First-principles data

With r²SCAN+rVV10, we obtain for a-CH (atomic ratio C:H = 74:26, density 2.023 g/cm³) (remark: a learned potential made the glass; this method failed its lab check; its conductivities tend to be low) a κAF at room temperature of 1.29 W/mK and a thermal diffusivity at room temperature of 0.726 mm²/s.
With r²SCAN+rVV10, we obtain for a-Se0.57Ge0.29Sb0.14 (remark: a learned potential made the glass) a mean Born effective charge (BEC) on germanium atoms of 2.31 e, a mean Born effective charge (BEC) on antimony atoms of 2.41 e and a mean Born effective charge (BEC) on selenium atoms of -1.77 e.